{"formula": "nickel monosilicide (NiSi)", "sg": "No. 62", "case": "Sc dissolved, rich limits from the elemental reference phases or the onset of spontaneous vacancy formation, neglecting secondary compound phases", "xc": "RPBE on r²SCAN geometries", "remark": "the same calculation in r2SCAN missed its lab check; this route is in doubt", "Q (V_Ni mechanism, equilibrium, Ni-rich, from the most stable site) [eV]": 5.88, "equilibrium activation energy for diffusion by the Ni vacancy mechanism, relative to its most stable site (Si-rich limit) [eV]": 3.10}